We ran r²SCAN+D3(BJ)-ATM on TlGaCl5F (#1) (remark: doubtful: it includes the strain energy of another functional's geometry) and found that its energy of mixing from TlGaF6 and TlGaCl6 in the R-3 structure is 28.09 meV/atom.